Calculated properties

r²SCAN gives MgPd$_{8}$Cu$_{2}$ (space group C2/m) an optical absorption per unit volume of a small spherical particle in water between 400 and 700 nm of 18 μm²/μm³ and an optical absorption per unit volume of a small spherical particle in water between 700 and 1350 nm of 3.7 μm²/μm³.
r²SCAN gives CaNiGe$_{2}$ (space group Immm) an optical absorption per unit volume of a small spherical particle in water between 400 and 700 nm of 17 μm²/μm³ and an optical absorption per unit volume of a small spherical particle in water between 700 and 1350 nm of 6.0 μm²/μm³.
r²SCAN gives Sc$_{2}$Pd$_{6}$Ga (space group R$\bar{3}$m) an optical absorption per unit volume of a small spherical particle in water between 400 and 700 nm of 13 μm²/μm³ and an optical absorption per unit volume of a small spherical particle in water between 700 and 1350 nm of 4.9 μm²/μm³.
r²SCAN gives ScHfAu$_{2}$Ga$_{2}$ (space group P$\bar{6}$m2) an optical absorption per unit volume of a small spherical particle in water between 400 and 700 nm of 14 μm²/μm³ and an optical absorption per unit volume of a small spherical particle in water between 700 and 1350 nm of 5.3 μm²/μm³.
r²SCAN+rVV10 gives La3BiN (space group Pm-3m) an optical absorption per unit volume of a small spherical particle in water between 400 and 700 nm of 18 μm²/μm³ and an optical absorption per unit volume of a small spherical particle in water between 700 and 1350 nm of 12 μm²/μm³.
r²SCAN gives RhNb$_{3}$S$_{6}$ (space group P$\bar{1}$) an optical absorption per unit volume of a small spherical particle in water between 400 and 700 nm of 16 μm²/μm³ and an optical absorption per unit volume of a small spherical particle in water between 700 and 1350 nm of 6.5 μm²/μm³.
r²SCAN gives YPt$_{4}$Al$_{3}$ (space group R$\bar{3}$m) an optical absorption per unit volume of a small spherical particle in water between 400 and 700 nm of 23 μm²/μm³ and an optical absorption per unit volume of a small spherical particle in water between 700 and 1350 nm of 3.8 μm²/μm³.
r²SCAN gives Zr$_{3}$IrPd$_{2}$ (space group Cmmm) an optical absorption per unit volume of a small spherical particle in water between 400 and 700 nm of 21 μm²/μm³ and an optical absorption per unit volume of a small spherical particle in water between 700 and 1350 nm of 4.4 μm²/μm³.
r²SCAN gives Ca$_{5}$MgGa$_{4}$ (space group P4/mmm) an optical absorption per unit volume of a small spherical particle in water between 400 and 700 nm of 27 μm²/μm³ and an optical absorption per unit volume of a small spherical particle in water between 700 and 1350 nm of 4.8 μm²/μm³.
r²SCAN predicts that Sr$_{2}$Ca$_{6}$RhAg (space group Fm$\bar{3}$m) has an optical absorption per unit volume of a small spherical particle in water between 400 and 700 nm of 51 μm²/μm³ and an optical absorption per unit volume of a small spherical particle in water between 700 and 1350 nm of 7.4 μm²/μm³.
r²SCAN predicts that Mg$_{2}$TiIr$_{2}$ (space group Cmmm) has an optical absorption per unit volume of a small spherical particle in water between 400 and 700 nm of 14 μm²/μm³ and an optical absorption per unit volume of a small spherical particle in water between 700 and 1350 nm of 3.1 μm²/μm³.
r²SCAN predicts that Ca5Mg4Ag (space group P4/mmm) has an optical absorption per unit volume of a small spherical particle in water between 400 and 700 nm of 37 μm²/μm³ and an optical absorption per unit volume of a small spherical particle in water between 700 and 1350 nm of 7.0 μm²/μm³.
r²SCAN gives ScHf$_{5}$C$_{6}$ (space group C2/m) an optical absorption per unit volume of a small spherical particle in water between 400 and 700 nm of 22 μm²/μm³ and an optical absorption per unit volume of a small spherical particle in water between 700 and 1350 nm of 7.3 μm²/μm³.
r²SCAN predicts that MgAg$_{5}$ (space group C2/m) has an optical absorption per unit volume of a small spherical particle in water between 400 and 700 nm of 42 μm²/μm³ and an optical absorption per unit volume of a small spherical particle in water between 700 and 1350 nm of 0.60 μm²/μm³.
r²SCAN predicts that CoAuSe$_{2}$ (space group P6$_{3}$/mmc) has an optical absorption per unit volume of a small spherical particle in water between 400 and 700 nm of 11 μm²/μm³ and an optical absorption per unit volume of a small spherical particle in water between 700 and 1350 nm of 1.7 μm²/μm³.
r²SCAN+rVV10 predicts that BaAgN (space group C2/m) has an optical absorption per unit volume of a small spherical particle in water between 400 and 700 nm of 33 μm²/μm³ and an optical absorption per unit volume of a small spherical particle in water between 700 and 1350 nm of 11 μm²/μm³.
r²SCAN predicts that CaPd$_{2}$P (space group Pnma) has an optical absorption per unit volume of a small spherical particle in water between 400 and 700 nm of 15 μm²/μm³ and an optical absorption per unit volume of a small spherical particle in water between 700 and 1350 nm of 6.7 μm²/μm³.
r²SCAN predicts that CuS$_{2}$ (copper disulfide) (space group R$\bar{3}$m) has an optical absorption per unit volume of a small spherical particle in water between 400 and 700 nm of 31 μm²/μm³ and an optical absorption per unit volume of a small spherical particle in water between 700 and 1350 nm of 13 μm²/μm³.
r²SCAN gives Zr2NiAl5 (space group Pbam) an optical absorption per unit volume of a small spherical particle in water between 400 and 700 nm of 13 μm²/μm³ and an optical absorption per unit volume of a small spherical particle in water between 700 and 1350 nm of 5.6 μm²/μm³.
r²SCAN gives Ba$_{3}$Zn$_{2}$Sn$_{7}$ (space group Cmmm) an optical absorption per unit volume of a small spherical particle in water between 400 and 700 nm of 18 μm²/μm³ and an optical absorption per unit volume of a small spherical particle in water between 700 and 1350 nm of 4.4 μm²/μm³.
r²SCAN gives TiNb$_{6}$Rh (space group Cmmm) an optical absorption per unit volume of a small spherical particle in water between 400 and 700 nm of 12 μm²/μm³ and an optical absorption per unit volume of a small spherical particle in water between 700 and 1350 nm of 2.9 μm²/μm³.
r²SCAN gives Mn3AlC2 (space group P63/mmc) an optical absorption per unit volume of a small spherical particle in water between 400 and 700 nm of 11 μm²/μm³ and an optical absorption per unit volume of a small spherical particle in water between 700 and 1350 nm of 4.5 μm²/μm³.
r²SCAN predicts that Hf$_{4}$C$_{2}$Sb (space group Cmcm) has an optical absorption per unit volume of a small spherical particle in water between 400 and 700 nm of 14 μm²/μm³ and an optical absorption per unit volume of a small spherical particle in water between 700 and 1350 nm of 5.5 μm²/μm³.
r²SCAN gives Zr5RuSb2 (space group I4/mcm) an optical absorption per unit volume of a small spherical particle in water between 400 and 700 nm of 13 μm²/μm³ and an optical absorption per unit volume of a small spherical particle in water between 700 and 1350 nm of 6.3 μm²/μm³.
r²SCAN gives CoCrN$_{2}$ (space group I$\bar{4}$2d) an optical absorption per unit volume of a small spherical particle in water between 400 and 700 nm of 15 μm²/μm³ and an optical absorption per unit volume of a small spherical particle in water between 700 and 1350 nm of 5.0 μm²/μm³.
r²SCAN gives NiIr$_{2}$Pt (space group Pmm2) an optical absorption per unit volume of a small spherical particle in water between 400 and 700 nm of 8.2 μm²/μm³ and an optical absorption per unit volume of a small spherical particle in water between 700 and 1350 nm of 1.8 μm²/μm³.
r²SCAN gives HfMn$_{4}$Al (space group F$\bar{4}$3m) an optical absorption per unit volume of a small spherical particle in water between 400 and 700 nm of 14 μm²/μm³ and an optical absorption per unit volume of a small spherical particle in water between 700 and 1350 nm of 3.2 μm²/μm³.
r²SCAN predicts that Ca$_{2}$InSn$_{2}$ (space group P4/mbm) has an optical absorption per unit volume of a small spherical particle in water between 400 and 700 nm of 13 μm²/μm³ and an optical absorption per unit volume of a small spherical particle in water between 700 and 1350 nm of 7.0 μm²/μm³.
r²SCAN predicts that CrNiPd$_{2}$ (space group P4/mmm) has an optical absorption per unit volume of a small spherical particle in water between 400 and 700 nm of 19 μm²/μm³ and an optical absorption per unit volume of a small spherical particle in water between 700 and 1350 nm of 4.2 μm²/μm³.
r²SCAN predicts that ordered LaNi$_{2}$Ge$_{0.5}$Si$_{1.5}$ (space group P$\bar{4}$m2) has an optical absorption per unit volume of a small spherical particle in water between 400 and 700 nm of 19 μm²/μm³ and an optical absorption per unit volume of a small spherical particle in water between 700 and 1350 nm of 7.9 μm²/μm³.
r²SCAN predicts that ScMgGa$_{2}$ (space group Cmcm) has an optical absorption per unit volume of a small spherical particle in water between 400 and 700 nm of 14 μm²/μm³ and an optical absorption per unit volume of a small spherical particle in water between 700 and 1350 nm of 5.5 μm²/μm³.
r²SCAN predicts that Ba2Pd6SnSb (space group C2/m) has an optical absorption per unit volume of a small spherical particle in water between 400 and 700 nm of 20 μm²/μm³ and an optical absorption per unit volume of a small spherical particle in water between 700 and 1350 nm of 6.8 μm²/μm³.